Simulation summary

At the HSE06+SOC level, electrons in MgZnTe2 (I-42d) shows a Seebeck coefficient at 900 K and a carrier concentration of 1e+18 cm⁻³ of -424 μV/K, a Seebeck coefficient at 900 K and a carrier concentration of 1e+19 cm⁻³ of -240 μV/K and a Seebeck coefficient at 900 K and a carrier concentration of 1e+20 cm⁻³ of -149 μV/K.

At the HSE06+SOC level, holes in Ta2PdSe2S4 (C2/m) shows a Seebeck coefficient at 900 K and a carrier concentration of 1e+18 cm⁻³ of -6 μV/K, a Seebeck coefficient at 900 K and a carrier concentration of 1e+19 cm⁻³ of -5 μV/K, a Seebeck coefficient at 900 K and a carrier concentration of 1e+20 cm⁻³ of 4 μV/K and a Seebeck coefficient at 900 K and a carrier concentration of 1e+21 cm⁻³ of 16 μV/K.

At the r2SCAN+SOC level, p-type conduction in 1T-zirconium diselenide (P3̄m1, trigonal) (remark: The undoped crystal's own electrons and holes change the coefficient by 10 μV/K or more up to 10¹⁹ per cm³ at 600 K and up to 10¹⁹ at 900 K, and the second set's often at heavier doping and lower temperature too. Those values hang on the gap, and on giving electrons and holes the same relaxation time. r2SCAN usually makes a gap too narrow. HSE06 gives these bands a gap of 0.80 eV) shows a Seebeck coefficient at 900 K and a carrier concentration of 1e+18 cm⁻³ of 10 μV/K, a Seebeck coefficient at 900 K and a carrier concentration of 1e+19 cm⁻³ of 172 μV/K, a Seebeck coefficient at 900 K and a carrier concentration of 1e+20 cm⁻³ of 249 μV/K and a Seebeck coefficient at 900 K and a carrier concentration of 1e+21 cm⁻³ of 97 μV/K.

According to r2SCAN+SOC, holes in PbS3 (P21/m) (remark: The undoped crystal's own electrons and holes change the coefficient by 10 μV/K or more up to 10¹⁸ per cm³ at 600 K and up to 10¹⁹ at 900 K, and the second set's often at heavier doping and lower temperature too. Those values hang on the gap, and on giving electrons and holes the same relaxation time. r2SCAN usually makes a gap too narrow. HSE06 gives these bands a gap of 0.60 eV) has a Seebeck coefficient at 900 K and a carrier concentration of 1e+18 cm⁻³ of 18 μV/K, a Seebeck coefficient at 900 K and a carrier concentration of 1e+19 cm⁻³ of 201 μV/K, a Seebeck coefficient at 900 K and a carrier concentration of 1e+20 cm⁻³ of 177 μV/K and a Seebeck coefficient at 900 K and a carrier concentration of 1e+21 cm⁻³ of 86 μV/K.

At the r2SCAN+SOC level, electron transport in monoclinic SnGe₂F₆ (C2/c, monoclinic) shows a Seebeck coefficient at 900 K and a carrier concentration of 1e+18 cm⁻³ of -711 μV/K, a Seebeck coefficient at 900 K and a carrier concentration of 1e+19 cm⁻³ of -513 μV/K, a Seebeck coefficient at 900 K and a carrier concentration of 1e+20 cm⁻³ of -317 μV/K and a Seebeck coefficient at 900 K and a carrier concentration of 1e+21 cm⁻³ of -136 μV/K.

At the r2SCAN+SOC level, holes in Ta3Sb(PO4)6 (R3) (remark: The holes are so heavy that they may hop rather than move in bands, which the calculation assumes) shows a Seebeck coefficient at 900 K and a carrier concentration of 1e+18 cm⁻³ of 721 μV/K, a Seebeck coefficient at 900 K and a carrier concentration of 1e+19 cm⁻³ of 522 μV/K, a Seebeck coefficient at 900 K and a carrier concentration of 1e+20 cm⁻³ of 322 μV/K and a Seebeck coefficient at 900 K and a carrier concentration of 1e+21 cm⁻³ of 102 μV/K.

According to HSE06+SOC, holes in AgPS (Pnma) has a Seebeck coefficient at 900 K and a carrier concentration of 1e+18 cm⁻³ of 332 μV/K, a Seebeck coefficient at 900 K and a carrier concentration of 1e+19 cm⁻³ of 378 μV/K, a Seebeck coefficient at 900 K and a carrier concentration of 1e+20 cm⁻³ of 197 μV/K and a Seebeck coefficient at 900 K and a carrier concentration of 1e+21 cm⁻³ of 74 μV/K.

At the HSE06+SOC level, p-type conduction in rhombohedral Li₈SnO₆ (octalithium stannate) (R3̄, rhombohedral) shows a Seebeck coefficient at 900 K and a carrier concentration of 1e+18 cm⁻³ of 891 μV/K, a Seebeck coefficient at 900 K and a carrier concentration of 1e+19 cm⁻³ of 692 μV/K, a Seebeck coefficient at 900 K and a carrier concentration of 1e+20 cm⁻³ of 494 μV/K and a Seebeck coefficient at 900 K and a carrier concentration of 1e+21 cm⁻³ of 296 μV/K.